First-principles data

1. monomeric TMA on silicon(100)-(2×1) with one Cl atom on each dimer atom, molecular adsorption, coverage 0.85 nm⁻²: r²SCAN+rVV10 (remark: not checked against measurements; counts from the monomer, though the vapour can be largely dimers; at best metastable, as a reacted form is lower in r2SCAN+rVV10) Ead (negative values indicate attraction to the surface) -0.38 eV
2. amorphous phase of In-Ga-Zn-O with 2:1:2 cation stoichiometry, hydroxyl's O at interstitial H (charge +1): LAK with a full core hole on r²SCAN geometries (remark: such values missed their lab check; a learned potential made the glass; some sites aren't minima in HSE06; some sites include a lasting rearrangement of the glass) O K-edge absorption centroid shift relative to the same atom without the defect, averaged over 14 sites 1.00 eV, O K-edge XAS center-of-mass shift relative to the same atom with no defect (bottom of the range over 14 sites) 0.60 eV, O K-edge absorption centroid shift relative to the same atom without the defect, maximum over 14 sites 1.47 eV, site-to-site variation in the centroid shift of the oxygen K-edge absorption spectrum (1σ, 14 sites) 0.24 eV, shift in the centre of gravity of the O K-edge absorption with respect to the same atom in the absence of the defect, mean across the 3 sites with 2 In and 1 Zn bonded neighbours 1.22 eV, shift in the centre of gravity of the O K-edge absorption with respect to the same atom in the absence of the defect, mean across the 3 sites with 1 In and 1 Zn bonded neighbours 0.87 eV
3. a-Ga-Zn-O (cation ratio Ga:Zn = 1:2), O atom (neighbours Zn at 1.88 Å (which has 4 O), Zn at 1.98 Å (4 O), Ga at 2.09 Å (4 O), Zn at 2.10 Å (4 O); 3.03 Å from the defect) at an O vacancy (charge +1; the missing O was bonded to 1 Ga and 3 Zn; nearest metals Ga at 1.9 Å, Zn at 2.2 Å, Zn at 2.3 Å, Zn at 2.5 Å and Zn at 3.5 Å): r²SCAN (remark: a learned potential made the glass; it may ionize in a larger cell; this form is never the stable one in HSE06) s-projected atomic spin population (PAW sphere) 0.010 electrons, atomic p spin population (PAW sphere) 0.041 electrons
4. surface reaction HCOOH(ads) → HCOO(ads) + H(ads) on Cp-covered Mo(110) (2.3 Cp nm⁻²), surface cell area 1.75 nm²: rev-vdW-DF2 (remark: not checked against measurements) ΔE of reaction with adsorbates at infinite separation -1.31 eV
5. process ZrH(g) + e⁻ → Zr(g) + H⁺(g) + 2e⁻: ωB97M-V//ωB97X-D3(BJ) (remark: not checked against measurements; a ground state's spin is unsure; an atom's spin-orbit lowering may be too small) thermochemical reaction threshold ΔE(0 K) 15.95 eV
6. the gas-phase ligand exchange Pt(MeCp)(CH3)3 + AlH(CH3)2 → PtH(MeCp)(CH3)2 + Al(CH3)3: PW6B95-D3(BJ)//ωB97X-D3(BJ) (remark: not checked against measurements) ΔH_rxn at 298 K -56.1 kJ mol⁻¹
7. product-side complex on the gas-phase ligand-exchange pathway from AlH(CH3)2 + SiH2I2 to Al(CH3)2I + SiH3I, calculated as a singlet: ωB97M-V//ωB97X-D3(BJ) (remark: not checked against measurements) H − H(separated reactants) at 298 K -117.9 kJ mol⁻¹
8. vacuum-separated Hf0.5Zr0.5O2 (111) slab containing 2 cation layers and constructed from the monoclinic structure (space group P21/c), alternating planes of hafnium and zirconium, uptake of 4 H2O per 49 Å² cell on each face: HSE06 on r²SCAN+rVV10 geometries (remark: this method missed its lab check; sensitive to the arrangement of H; the k-mesh can miss a band edge) ionization energy from the bulk VBM at the surface with the higher vacuum level 7.23 eV, ionisation energy I from bulk Ev at the face with lower E_vac 7.07 eV